Computed values

mBEEF gives Cd substituting for Mg in MgRh2Pt (P4/mmm) (1 in 8) an average DOS within approximately ±0.4 eV of the Fermi level of 0.758 states/eV per atom. DFT (PBEsol) predicts that neutral antisite Zr on the Cu sublattice in ZrCu4Zn (F-43m, no. 216) (24-site supercell) has an average DOS within approximately ±0.4 eV of the Fermi level of 0.483 states/eV per atom. DFT (PBEsol) gives Ir2RhAl8 (Immm) (remark: without LO-TO splitting) a highest phonon wavenumber at q = 0 (without LO–TO splitting) of 387 1/cm. DFT (PBEsol) gives a substitutional Sn impurity at the Si site in MgLaPdSi2 (I-4m2, no. 119) (site fraction 1/10) a substitution energy of 0.45 eV. DFT (PBEsol) predicts that Sc5Sb4S (I4/mmm, no. 139) (remark: without LO-TO splitting) has a highest phonon wavenumber at q = 0 (without LO–TO splitting) of 327 1/cm. hybrid DFT (HSE06) predicts that a substitutional vanadium impurity at the Cu site in chalcopyrite copper gallium telluride (I-42d, no. 122) (site fraction 1/10) has a calculated ε(lowest unoccupied) − ε(highest occupied) of 0.603 eV, a total spin moment m_s of the cell of 4 μ_B and a highest spin moment of any atom of 3.077 μ_B. r2SCAN+SOC gives the YTi2Rh3 (110) surface (P4/mmm, no. 123) (8.7 Å thick film) (remark: doubtful: it includes the strain energy of another functional's geometry) a γ_surf of 1.61 J/m^2. hybrid DFT (HSE06) predicts that a neutral Fe-site vacancy (site 2 of 2) in Sr2LaFe3O9 (P-3m1, no. 164) (45-site supercell) has a total spin moment m_s of the cell of 31 μ_B and a highest spin moment of any atom of 3.630 μ_B. hybrid DFT (HSE06) gives neutral antisite Si on the Ge sublattice (site 2 of 2) in ordered Sn0.25Ge0.125Si0.625 (P3m1, no. 156) (64-atom cell, chemical potentials of the pure elements) (remark: doubtful: it includes the strain energy of another functional's geometry) an E_form of 0.06 eV. WC predicts that Sr2MgGa2As4 (C2/m, no. 12) (remark: doubtful: it includes the strain energy of another functional's geometry) has an enthalpy of formation of -0.75 eV atom⁻¹. DFT (PBEsol) predicts that Cd8Hg2TeS3Se6 (Pm) has an average volume per atom of 27.9 Å^3/atom. PET-OMat-S (machine-learned potential) predicts that SrCa2Ga (P4/mmm, no. 123) has a K_0 of 22 GPa.